Calculated properties

- tetragonal HfTaAg [P4/nmm, #129]: r2SCAN-L (remark: doubtful: it includes the strain energy of another functional's geometry) formation enthalpy -0.03 eV/atom
- L21 MnIr2Si: PBEsol average volume per atom 13.3 A^3/atom